Relaxed structures from a DFT study of an adlayer of CO on Ir(100)

They can include metastable forms and reference structures, such as a clean host or a free molecule. Learned potentials proposed many of the starting structures, and made any amorphous part.

A slab (C18Ir80O18), relaxed in rev-vdW-DF2 with the first 48 atoms held:
116
Lattice="10.9144 0 0 0 10.9144 0 0 0 25" pbc="T T F"
Ir 0 0 6
Ir 2.729 0 6
Ir 5.457 0 6
Ir 8.186 0 6
Ir 0 2.729 6
Ir 2.729 2.729 6
Ir 5.457 2.729 6
Ir 8.186 2.729 6
Ir 0 5.457 6
Ir 2.729 5.457 6
Ir 5.457 5.457 6
Ir 8.186 5.457 6
Ir 0 8.186 6
Ir 2.729 8.186 6
Ir 5.457 8.186 6
Ir 8.186 8.186 6
Ir 1.364 1.364 7.929
Ir 4.093 1.364 7.929
Ir 6.822 1.364 7.929
Ir 9.55 1.364 7.929
Ir 1.364 4.093 7.929
Ir 4.093 4.093 7.929
Ir 6.822 4.093 7.929
Ir 9.55 4.093 7.929
Ir 1.364 6.822 7.929
Ir 4.093 6.822 7.929
Ir 6.822 6.822 7.929
Ir 9.55 6.822 7.929
Ir 1.364 9.55 7.929
Ir 4.093 9.55 7.929
Ir 6.822 9.55 7.929
Ir 9.55 9.55 7.929
Ir 0 0 9.859
Ir 2.729 0 9.859
Ir 5.457 0 9.859
Ir 8.186 0 9.859
Ir 0 2.729 9.859
Ir 2.729 2.729 9.859
Ir 5.457 2.729 9.859
Ir 8.186 2.729 9.859
Ir 0 5.457 9.859
Ir 2.729 5.457 9.859
Ir 5.457 5.457 9.859
Ir 8.186 5.457 9.859
Ir 0 8.186 9.859
Ir 2.729 8.186 9.859
Ir 5.457 8.186 9.859
Ir 8.186 8.186 9.859
Ir 6.818 1.35 11.801
Ir 9.542 1.345 11.787
Ir 1.365 1.36 11.77
Ir 4.098 1.371 11.781
Ir 1.364 4.097 11.77
Ir 4.101 4.112 11.787
Ir 6.825 4.108 11.801
Ir 9.546 4.086 11.781
Ir 1.373 6.821 11.787
Ir 4.101 6.821 11.79
Ir 6.827 6.816 11.778
Ir 9.557 6.808 11.786
Ir 1.356 9.55 11.787
Ir 4.086 9.564 11.786
Ir 6.816 9.555 11.778
Ir 9.542 9.551 11.79
Ir 0.008 2.709 13.694
Ir 2.721 2.748 13.694
Ir 8.19 2.704 13.694
Ir 5.453 2.753 13.694
Ir 0.006 8.177 13.696
Ir 2.723 8.195 13.696
Ir 2.685 0.025 13.754
Ir 0.044 5.433 13.754
Ir 2.759 5.471 13.797
Ir 5.448 8.207 13.758
Ir 8.195 8.165 13.758
Ir 10.884 10.901 13.797
Ir 5.4 0.054 13.921
Ir 8.243 5.404 13.921
Ir 5.5 5.462 13.966
Ir 8.143 10.909 13.966
C 3.858 0.48 15.288
C 9.785 4.978 15.288
C 1.369 5.606 15.278
C 8.409 6.944 15.312
C 5.664 7.06 15.342
C 7.979 9.312 15.342
C 5.234 9.427 15.312
C 1.36 10.766 15.278
C 9.667 0.138 15.37
C 6.738 0.503 15.376
C 6.905 4.955 15.376
C 3.976 5.32 15.371
C 0.097 2.512 15.548
C 2.632 2.946 15.548
C 8.297 2.628 15.563
C 5.346 2.83 15.563
C 2.764 8.138 15.566
C 10.879 8.234 15.566
O 3.832 0.692 16.437
O 9.811 4.766 16.437
O 1.341 5.697 16.446
O 1.388 10.675 16.446
O 9.687 0.191 16.539
O 6.708 0.677 16.53
O 6.935 4.78 16.53
O 3.956 5.267 16.539
O 8.53 6.944 16.473
O 5.803 7.089 16.5
O 7.84 9.283 16.5
O 5.113 9.428 16.473
O 0.134 2.414 16.692
O 8.351 2.599 16.707
O 5.292 2.859 16.708
O 2.595 3.044 16.692
O 2.795 8.091 16.714
O 10.848 8.281 16.714

A slab (C18Ir80O18), relaxed in rev-vdW-DF2 with the first 48 atoms held:
116
Lattice="10.9144 0 0 0 10.9144 0 0 0 25" pbc="T T F"
Ir 0 0 6
Ir 2.729 0 6
Ir 5.457 0 6
Ir 8.186 0 6
Ir 0 2.729 6
Ir 2.729 2.729 6
Ir 5.457 2.729 6
Ir 8.186 2.729 6
Ir 0 5.457 6
Ir 2.729 5.457 6
Ir 5.457 5.457 6
Ir 8.186 5.457 6
Ir 0 8.186 6
Ir 2.729 8.186 6
Ir 5.457 8.186 6
Ir 8.186 8.186 6
Ir 1.364 1.364 7.929
Ir 4.093 1.364 7.929
Ir 6.822 1.364 7.929
Ir 9.55 1.364 7.929
Ir 1.364 4.093 7.929
Ir 4.093 4.093 7.929
Ir 6.822 4.093 7.929
Ir 9.55 4.093 7.929
Ir 1.364 6.822 7.929
Ir 4.093 6.822 7.929
Ir 6.822 6.822 7.929
Ir 9.55 6.822 7.929
Ir 1.364 9.55 7.929
Ir 4.093 9.55 7.929
Ir 6.822 9.55 7.929
Ir 9.55 9.55 7.929
Ir 0 0 9.859
Ir 2.729 0 9.859
Ir 5.457 0 9.859
Ir 8.186 0 9.859
Ir 0 2.729 9.859
Ir 2.729 2.729 9.859
Ir 5.457 2.729 9.859
Ir 8.186 2.729 9.859
Ir 0 5.457 9.859
Ir 2.729 5.457 9.859
Ir 5.457 5.457 9.859
Ir 8.186 5.457 9.859
Ir 0 8.186 9.859
Ir 2.729 8.186 9.859
Ir 5.457 8.186 9.859
Ir 8.186 8.186 9.859
Ir 1.369 1.359 11.778
Ir 4.1 1.351 11.786
Ir 6.83 1.364 11.787
Ir 9.558 1.363 11.79
Ir 1.359 4.098 11.778
Ir 4.085 4.094 11.79
Ir 6.813 4.093 11.787
Ir 9.543 4.106 11.786
Ir 1.361 6.807 11.801
Ir 4.085 6.802 11.786
Ir 6.822 6.817 11.77
Ir 9.555 6.828 11.781
Ir 4.089 9.544 11.781
Ir 1.368 9.565 11.801
Ir 6.821 9.554 11.77
Ir 9.558 9.569 11.787
Ir 5.463 2.72 13.696
Ir 8.18 2.737 13.696
Ir 2.733 8.162 13.693
Ir 5.465 8.168 13.694
Ir 8.178 8.204 13.694
Ir 10.91 8.21 13.693
Ir 8.216 0.013 13.797
Ir 2.737 2.709 13.759
Ir 10.906 2.749 13.759
Ir 5.427 5.445 13.797
Ir 8.143 5.481 13.755
Ir 5.5 10.891 13.755
Ir 10.859 5.51 13.921
Ir 2.784 10.861 13.921
Ir 0.041 0.004 13.966
Ir 2.687 5.454 13.965
C 6.826 0.148 15.279
C 2.944 1.488 15.313
C 0.199 1.599 15.342
C 2.529 3.857 15.343
C 10.699 3.969 15.313
C 6.817 5.309 15.279
C 9.317 5.932 15.289
C 4.326 10.44 15.29
C 4.212 5.601 15.37
C 1.283 5.96 15.376
C 1.446 10.411 15.376
C 9.431 10.77 15.37
C 5.553 7.976 15.549
C 8.09 8.395 15.549
C 8.223 2.682 15.566
C 5.42 2.775 15.566
C 2.84 8.088 15.562
C 10.803 8.284 15.563
O 6.799 0.239 16.447
O 6.844 5.218 16.447
O 9.292 6.141 16.439
O 4.351 10.23 16.439
O 3.061 1.487 16.475
O 0.333 1.627 16.501
O 2.396 3.83 16.502
O 10.582 3.97 16.475
O 4.233 5.659 16.538
O 1.253 6.135 16.531
O 1.476 10.236 16.53
O 9.41 10.713 16.538
O 8.255 2.637 16.715
O 5.388 2.82 16.714
O 5.589 7.882 16.693
O 2.893 8.059 16.707
O 10.75 8.312 16.707
O 8.054 8.49 16.693

A slab (C18Ir80O18), relaxed in rev-vdW-DF2 with the first 48 atoms held:
116
Lattice="10.9144 0 0 0 10.9144 0 0 0 25" pbc="T T F"
Ir 0 0 6
Ir 2.729 0 6
Ir 5.457 0 6
Ir 8.186 0 6
Ir 0 2.729 6
Ir 2.729 2.729 6
Ir 5.457 2.729 6
Ir 8.186 2.729 6
Ir 0 5.457 6
Ir 2.729 5.457 6
Ir 5.457 5.457 6
Ir 8.186 5.457 6
Ir 0 8.186 6
Ir 2.729 8.186 6
Ir 5.457 8.186 6
Ir 8.186 8.186 6
Ir 1.364 1.364 7.929
Ir 4.093 1.364 7.929
Ir 6.822 1.364 7.929
Ir 9.55 1.364 7.929
Ir 1.364 4.093 7.929
Ir 4.093 4.093 7.929
Ir 6.822 4.093 7.929
Ir 9.55 4.093 7.929
Ir 1.364 6.822 7.929
Ir 4.093 6.822 7.929
Ir 6.822 6.822 7.929
Ir 9.55 6.822 7.929
Ir 1.364 9.55 7.929
Ir 4.093 9.55 7.929
Ir 6.822 9.55 7.929
Ir 9.55 9.55 7.929
Ir 0 0 9.859
Ir 2.729 0 9.859
Ir 5.457 0 9.859
Ir 8.186 0 9.859
Ir 0 2.729 9.859
Ir 2.729 2.729 9.859
Ir 5.457 2.729 9.859
Ir 8.186 2.729 9.859
Ir 0 5.457 9.859
Ir 2.729 5.457 9.859
Ir 5.457 5.457 9.859
Ir 8.186 5.457 9.859
Ir 0 8.186 9.859
Ir 2.729 8.186 9.859
Ir 5.457 8.186 9.859
Ir 8.186 8.186 9.859
Ir 1.368 1.357 11.78
Ir 4.09 1.358 11.779
Ir 6.828 1.361 11.79
Ir 9.544 1.359 11.791
Ir 1.367 4.099 11.779
Ir 4.089 4.1 11.78
Ir 6.827 4.099 11.791
Ir 9.543 4.096 11.79
Ir 1.371 6.818 11.79
Ir 4.087 6.816 11.791
Ir 6.826 6.815 11.78
Ir 9.548 6.815 11.779
Ir 1.37 9.556 11.791
Ir 4.086 9.554 11.79
Ir 6.824 9.557 11.779
Ir 9.546 9.557 11.78
Ir 0.004 2.728 13.684
Ir 5.453 2.73 13.684
Ir 8.186 2.729 13.699
Ir 2.729 8.186 13.699
Ir 5.462 8.185 13.684
Ir 10.91 8.187 13.684
Ir 0 0 13.776
Ir 5.457 0 13.764
Ir 2.729 2.729 13.793
Ir 0 5.457 13.764
Ir 5.457 5.457 13.776
Ir 8.186 8.186 13.793
Ir 8.183 0.022 13.935
Ir 8.188 5.436 13.935
Ir 2.726 5.479 13.935
Ir 2.731 10.893 13.935
C 6.685 0.401 15.307
C 9.672 0.367 15.318
C 6.699 5.091 15.318
C 9.687 5.057 15.307
C 4.215 5.824 15.318
C 1.228 5.858 15.307
C 1.242 10.548 15.318
C 4.23 10.514 15.307
C 2.757 1.516 15.35
C 2.7 3.941 15.35
C 8.214 6.973 15.35
C 8.158 9.398 15.35
C 0.192 2.7 15.546
C 5.265 2.758 15.546
C 5.649 8.157 15.546
C 10.722 8.215 15.546
C 8.186 2.729 15.574
C 2.729 8.186 15.574
O 9.705 0.531 16.476
O 6.643 0.58 16.462
O 2.774 1.504 16.517
O 2.682 3.953 16.517
O 6.667 4.927 16.476
O 9.729 4.878 16.462
O 1.186 6.037 16.462
O 4.247 5.988 16.476
O 8.231 6.962 16.517
O 8.14 9.41 16.517
O 4.272 10.336 16.462
O 1.209 10.384 16.476
O 0.292 2.684 16.689
O 8.186 2.729 16.721
O 5.165 2.774 16.689
O 5.749 8.142 16.689
O 2.729 8.186 16.721
O 10.622 8.231 16.689

A slab (C20Ir80O20), relaxed in rev-vdW-DF2 with the first 48 atoms held:
120
Lattice="10.9144 0 0 0 10.9144 0 0 0 25" pbc="T T F"
Ir 0 0 6
Ir 2.729 0 6
Ir 5.457 0 6
Ir 8.186 0 6
Ir 0 2.729 6
Ir 2.729 2.729 6
Ir 5.457 2.729 6
Ir 8.186 2.729 6
Ir 0 5.457 6
Ir 2.729 5.457 6
Ir 5.457 5.457 6
Ir 8.186 5.457 6
Ir 0 8.186 6
Ir 2.729 8.186 6
Ir 5.457 8.186 6
Ir 8.186 8.186 6
Ir 1.364 1.364 7.929
Ir 4.093 1.364 7.929
Ir 6.822 1.364 7.929
Ir 9.55 1.364 7.929
Ir 1.364 4.093 7.929
Ir 4.093 4.093 7.929
Ir 6.822 4.093 7.929
Ir 9.55 4.093 7.929
Ir 1.364 6.822 7.929
Ir 4.093 6.822 7.929
Ir 6.822 6.822 7.929
Ir 9.55 6.822 7.929
Ir 1.364 9.55 7.929
Ir 4.093 9.55 7.929
Ir 6.822 9.55 7.929
Ir 9.55 9.55 7.929
Ir 0 0 9.859
Ir 2.729 0 9.859
Ir 5.457 0 9.859
Ir 8.186 0 9.859
Ir 0 2.729 9.859
Ir 2.729 2.729 9.859
Ir 5.457 2.729 9.859
Ir 8.186 2.729 9.859
Ir 0 5.457 9.859
Ir 2.729 5.457 9.859
Ir 5.457 5.457 9.859
Ir 8.186 5.457 9.859
Ir 0 8.186 9.859
Ir 2.729 8.186 9.859
Ir 5.457 8.186 9.859
Ir 8.186 8.186 9.859
Ir 1.339 1.363 11.775
Ir 4.118 1.365 11.775
Ir 6.789 1.367 11.775
Ir 9.582 1.362 11.775
Ir 1.339 4.092 11.775
Ir 4.117 4.094 11.775
Ir 6.789 4.095 11.775
Ir 9.582 4.091 11.775
Ir 1.34 6.821 11.775
Ir 4.118 6.822 11.775
Ir 6.79 6.824 11.775
Ir 9.582 6.819 11.775
Ir 1.34 9.55 11.775
Ir 9.582 9.548 11.775
Ir 4.118 9.551 11.775
Ir 6.79 9.552 11.775
Ir 2.729 0 13.688
Ir 8.187 0 13.664
Ir 2.729 2.729 13.688
Ir 8.186 2.729 13.664
Ir 2.729 5.457 13.688
Ir 8.186 5.457 13.664
Ir 2.729 8.186 13.688
Ir 8.186 8.186 13.664
Ir 5.45 0.072 13.964
Ir 0.008 2.657 13.961
Ir 5.449 2.801 13.966
Ir 0.008 5.386 13.965
Ir 5.449 5.53 13.962
Ir 0.008 8.114 13.96
Ir 5.449 8.258 13.966
Ir 0.009 10.843 13.969
C 7.045 0.506 15.21
C 2.729 1.365 15.181
C 9.326 2.224 15.21
C 7.043 3.235 15.211
C 2.729 4.093 15.181
C 9.329 4.952 15.211
C 7.046 5.963 15.21
C 2.729 6.822 15.181
C 9.326 7.681 15.21
C 7.043 8.692 15.211
C 2.729 9.551 15.181
C 9.33 10.41 15.211
C 4.937 2.561 15.748
C 0.521 2.897 15.744
C 4.938 5.29 15.745
C 0.521 5.626 15.748
C 4.937 8.018 15.749
C 0.521 8.354 15.743
C 4.938 10.747 15.746
C 0.521 0.169 15.752
O 7.136 0.766 16.35
O 2.729 1.365 16.354
O 9.237 1.964 16.351
O 7.135 3.495 16.351
O 2.729 4.093 16.354
O 9.237 4.692 16.351
O 7.135 6.223 16.351
O 2.73 6.822 16.354
O 9.238 7.421 16.35
O 7.135 8.952 16.351
O 2.73 9.551 16.354
O 9.237 10.15 16.352
O 0.613 0.236 16.891
O 4.845 2.494 16.888
O 0.612 2.965 16.884
O 4.846 5.222 16.884
O 0.613 5.694 16.888
O 4.846 7.951 16.889
O 0.613 8.421 16.883
O 4.846 10.681 16.886

A slab (C20Ir80O20), relaxed in rev-vdW-DF2 with the first 48 atoms held:
120
Lattice="10.9144 0 0 0 10.9144 0 0 0 25" pbc="T T F"
Ir 0 0 6
Ir 2.729 0 6
Ir 5.457 0 6
Ir 8.186 0 6
Ir 0 2.729 6
Ir 2.729 2.729 6
Ir 5.457 2.729 6
Ir 8.186 2.729 6
Ir 0 5.457 6
Ir 2.729 5.457 6
Ir 5.457 5.457 6
Ir 8.186 5.457 6
Ir 0 8.186 6
Ir 2.729 8.186 6
Ir 5.457 8.186 6
Ir 8.186 8.186 6
Ir 1.364 1.364 7.929
Ir 4.093 1.364 7.929
Ir 6.822 1.364 7.929
Ir 9.55 1.364 7.929
Ir 1.364 4.093 7.929
Ir 4.093 4.093 7.929
Ir 6.822 4.093 7.929
Ir 9.55 4.093 7.929
Ir 1.364 6.822 7.929
Ir 4.093 6.822 7.929
Ir 6.822 6.822 7.929
Ir 9.55 6.822 7.929
Ir 1.364 9.55 7.929
Ir 4.093 9.55 7.929
Ir 6.822 9.55 7.929
Ir 9.55 9.55 7.929
Ir 0 0 9.859
Ir 2.729 0 9.859
Ir 5.457 0 9.859
Ir 8.186 0 9.859
Ir 0 2.729 9.859
Ir 2.729 2.729 9.859
Ir 5.457 2.729 9.859
Ir 8.186 2.729 9.859
Ir 0 5.457 9.859
Ir 2.729 5.457 9.859
Ir 5.457 5.457 9.859
Ir 8.186 5.457 9.859
Ir 0 8.186 9.859
Ir 2.729 8.186 9.859
Ir 5.457 8.186 9.859
Ir 8.186 8.186 9.859
Ir 1.377 1.365 11.777
Ir 4.086 1.365 11.773
Ir 6.828 1.363 11.773
Ir 9.537 1.363 11.777
Ir 1.377 4.093 11.777
Ir 4.086 4.094 11.773
Ir 6.828 4.091 11.773
Ir 9.537 4.092 11.777
Ir 1.377 6.822 11.777
Ir 4.086 6.823 11.773
Ir 6.828 6.82 11.773
Ir 9.537 6.821 11.777
Ir 6.828 9.549 11.773
Ir 9.537 9.549 11.777
Ir 1.377 9.55 11.777
Ir 4.086 9.551 11.773
Ir 0 -0.001 13.681
Ir 5.457 -0.001 13.745
Ir -0.001 2.728 13.681
Ir 5.457 2.728 13.745
Ir 0 5.457 13.681
Ir 5.457 5.457 13.745
Ir -0.001 8.185 13.681
Ir 5.457 8.185 13.745
Ir 2.698 0.009 13.912
Ir 2.698 2.738 13.912
Ir 8.215 2.718 13.912
Ir 8.215 5.446 13.912
Ir 2.698 5.467 13.912
Ir 2.698 8.195 13.912
Ir 8.215 8.175 13.912
Ir 8.215 10.903 13.912
C 4.273 0.024 15.319
C 2.254 1.377 15.346
C 8.659 1.35 15.347
C 6.64 2.702 15.319
C 4.273 2.753 15.319
C 2.254 4.105 15.346
C 8.659 4.079 15.347
C 6.64 5.431 15.319
C 4.273 5.481 15.319
C 2.254 6.834 15.346
C 8.659 6.807 15.347
C 4.273 8.21 15.319
C 6.64 8.159 15.319
C 8.659 9.536 15.347
C 2.254 9.562 15.346
C 6.64 10.888 15.319
C -0.001 -0.001 15.554
C -0.001 2.728 15.554
C -0.001 5.456 15.554
C -0.001 8.185 15.554
O 4.263 0.039 16.485
O 2.101 1.376 16.502
O 8.812 1.351 16.503
O 6.649 2.687 16.485
O 4.263 2.768 16.485
O 2.101 4.104 16.502
O 8.812 4.08 16.503
O 6.649 5.415 16.485
O 4.263 5.497 16.485
O 2.101 6.833 16.502
O 8.812 6.808 16.503
O 6.649 8.144 16.485
O 4.263 8.225 16.485
O 8.812 9.537 16.503
O 2.101 9.562 16.502
O 6.649 10.873 16.485
O -0.001 2.728 16.699
O -0.001 5.456 16.699
O -0.001 8.185 16.699
O -0.001 10.913 16.699

A slab (C20Ir80O20), relaxed in rev-vdW-DF2 with the first 48 atoms held:
120
Lattice="10.9144 0 0 0 10.9144 0 0 0 25" pbc="T T F"
Ir 0 0 6
Ir 2.729 0 6
Ir 5.457 0 6
Ir 8.186 0 6
Ir 0 2.729 6
Ir 2.729 2.729 6
Ir 5.457 2.729 6
Ir 8.186 2.729 6
Ir 0 5.457 6
Ir 2.729 5.457 6
Ir 5.457 5.457 6
Ir 8.186 5.457 6
Ir 0 8.186 6
Ir 2.729 8.186 6
Ir 5.457 8.186 6
Ir 8.186 8.186 6
Ir 1.364 1.364 7.929
Ir 4.093 1.364 7.929
Ir 6.822 1.364 7.929
Ir 9.55 1.364 7.929
Ir 1.364 4.093 7.929
Ir 4.093 4.093 7.929
Ir 6.822 4.093 7.929
Ir 9.55 4.093 7.929
Ir 1.364 6.822 7.929
Ir 4.093 6.822 7.929
Ir 6.822 6.822 7.929
Ir 9.55 6.822 7.929
Ir 1.364 9.55 7.929
Ir 4.093 9.55 7.929
Ir 6.822 9.55 7.929
Ir 9.55 9.55 7.929
Ir 0 0 9.859
Ir 2.729 0 9.859
Ir 5.457 0 9.859
Ir 8.186 0 9.859
Ir 0 2.729 9.859
Ir 2.729 2.729 9.859
Ir 5.457 2.729 9.859
Ir 8.186 2.729 9.859
Ir 0 5.457 9.859
Ir 2.729 5.457 9.859
Ir 5.457 5.457 9.859
Ir 8.186 5.457 9.859
Ir 0 8.186 9.859
Ir 2.729 8.186 9.859
Ir 5.457 8.186 9.859
Ir 8.186 8.186 9.859
Ir 1.371 1.365 11.773
Ir 4.08 1.364 11.777
Ir 6.834 1.364 11.777
Ir 9.543 1.364 11.773
Ir 1.371 4.093 11.773
Ir 4.08 4.093 11.777
Ir 6.834 4.093 11.777
Ir 9.543 4.093 11.773
Ir 1.371 6.822 11.773
Ir 4.08 6.822 11.777
Ir 6.834 6.821 11.777
Ir 9.543 6.821 11.773
Ir 6.834 9.55 11.777
Ir 9.543 9.55 11.773
Ir 1.371 9.55 11.773
Ir 4.08 9.55 11.777
Ir 0 0 13.746
Ir 5.457 0 13.681
Ir -0.001 2.729 13.746
Ir 5.457 2.728 13.681
Ir -0.001 5.457 13.746
Ir 5.457 5.457 13.681
Ir -0.001 8.186 13.746
Ir 5.457 8.185 13.681
Ir 2.758 0.002 13.912
Ir 2.758 2.73 13.912
Ir 8.155 2.726 13.911
Ir 2.758 5.459 13.912
Ir 8.155 5.455 13.911
Ir 2.758 8.188 13.912
Ir 8.155 8.183 13.911
Ir 8.155 10.912 13.911
C 1.183 0.005 15.319
C 3.201 1.367 15.346
C 7.711 1.361 15.345
C 1.183 2.734 15.319
C 9.729 2.723 15.319
C 3.201 4.096 15.346
C 7.711 4.09 15.345
C 1.183 5.462 15.32
C 9.729 5.451 15.319
C 3.201 6.824 15.346
C 7.711 6.819 15.345
C 1.183 8.191 15.319
C 9.729 8.18 15.319
C 7.711 9.547 15.345
C 3.201 9.553 15.346
C 9.729 10.909 15.319
C 5.456 0 15.554
C 5.456 2.728 15.554
C 5.456 5.457 15.554
C 5.456 8.185 15.554
O 1.192 0.008 16.485
O 3.354 1.367 16.503
O 7.558 1.361 16.501
O 1.192 2.736 16.485
O 9.719 2.72 16.485
O 3.354 4.095 16.503
O 7.558 4.09 16.501
O 9.719 5.448 16.485
O 1.192 5.465 16.485
O 3.354 6.824 16.502
O 7.558 6.819 16.501
O 1.192 8.194 16.485
O 9.719 8.177 16.485
O 7.558 9.547 16.501
O 3.354 9.552 16.502
O 9.719 10.905 16.485
O 5.456 -0.001 16.699
O 5.456 2.728 16.699
O 5.456 5.457 16.699
O 5.456 8.185 16.699

A slab (C22Ir80O22), relaxed in rev-vdW-DF2 with the first 48 atoms held:
124
Lattice="10.9144 0 0 0 10.9144 0 0 0 25" pbc="T T F"
Ir 0 0 6
Ir 2.729 0 6
Ir 5.457 0 6
Ir 8.186 0 6
Ir 0 2.729 6
Ir 2.729 2.729 6
Ir 5.457 2.729 6
Ir 8.186 2.729 6
Ir 0 5.457 6
Ir 2.729 5.457 6
Ir 5.457 5.457 6
Ir 8.186 5.457 6
Ir 0 8.186 6
Ir 2.729 8.186 6
Ir 5.457 8.186 6
Ir 8.186 8.186 6
Ir 1.364 1.364 7.929
Ir 4.093 1.364 7.929
Ir 6.822 1.364 7.929
Ir 9.55 1.364 7.929
Ir 1.364 4.093 7.929
Ir 4.093 4.093 7.929
Ir 6.822 4.093 7.929
Ir 9.55 4.093 7.929
Ir 1.364 6.822 7.929
Ir 4.093 6.822 7.929
Ir 6.822 6.822 7.929
Ir 9.55 6.822 7.929
Ir 1.364 9.55 7.929
Ir 4.093 9.55 7.929
Ir 6.822 9.55 7.929
Ir 9.55 9.55 7.929
Ir 0 0 9.859
Ir 2.729 0 9.859
Ir 5.457 0 9.859
Ir 8.186 0 9.859
Ir 0 2.729 9.859
Ir 2.729 2.729 9.859
Ir 5.457 2.729 9.859
Ir 8.186 2.729 9.859
Ir 0 5.457 9.859
Ir 2.729 5.457 9.859
Ir 5.457 5.457 9.859
Ir 8.186 5.457 9.859
Ir 0 8.186 9.859
Ir 2.729 8.186 9.859
Ir 5.457 8.186 9.859
Ir 8.186 8.186 9.859
Ir 1.337 6.821 11.734
Ir 1.366 1.369 11.77
Ir 4.082 1.388 11.785
Ir 6.804 1.379 11.766
Ir 9.575 1.366 11.783
Ir 1.357 4.088 11.752
Ir 4.125 4.068 11.768
Ir 6.829 4.109 11.764
Ir 9.542 4.126 11.776
Ir 4.147 6.835 11.787
Ir 6.835 6.82 11.803
Ir 9.523 6.807 11.784
Ir 4.101 9.531 11.753
Ir 6.817 9.51 11.781
Ir 1.346 9.569 11.756
Ir 9.53 9.562 11.751
Ir 2.738 5.425 13.58
Ir 2.754 0.001 13.702
Ir 8.157 0.057 13.734
Ir 0.005 2.769 13.715
Ir 8.197 2.776 13.67
Ir 10.854 8.223 13.652
Ir 5.44 10.83 13.684
Ir 5.588 5.364 13.816
Ir 2.691 8.15 13.762
Ir 5.488 2.621 13.891
Ir 10.873 5.532 13.934
Ir 8.072 8.13 14.001
Ir 0.066 0.024 14.138
Ir 2.708 2.728 14.087
Ir 5.387 8.048 14.188
C 7.001 1.493 14.915
C 4.049 5.015 15.028
Ir 8.199 5.37 15.123
C 1.618 5.623 15.188
C 1.208 8.032 15.171
C 9.715 8.575 15.2
C 2.965 9.634 15.178
C 7.562 9.713 15.178
C 9.318 0.318 15.332
C 2.87 1.136 15.329
C 0.292 1.715 15.338
C 10.852 3.993 15.268
C 3.752 7.388 15.262
C 8.511 3.273 15.509
C 5.181 10.809 15.539
C 5.133 2.779 15.724
C 6.263 5.453 15.687
C 10.06 6.112 15.659
C 7.881 7.254 15.8
C 2.443 3.245 15.902
C 0.619 10.401 15.896
C 5.582 8.32 16.042
O 7.006 1.376 16.1
O 3.926 4.833 16.18
O 1.707 5.66 16.349
O 1.208 7.997 16.337
O 9.778 8.863 16.335
O 3.11 9.558 16.337
O 7.385 9.84 16.329
O 10.833 4.004 16.442
O 3.571 7.134 16.39
O 9.223 0.471 16.484
O 2.923 1.002 16.494
O 0.379 1.781 16.503
O 8.68 2.855 16.597
O 10.337 6.477 16.737
O 5.127 10.904 16.679
O 5.937 5.595 16.816
O 5.077 2.764 16.872
O 7.825 7.522 16.942
O 2.288 3.29 17.032
O 0.809 10.357 17.017
C 8.324 5.07 17.069
O 5.511 8.385 17.183
O 8.359 5.011 18.198
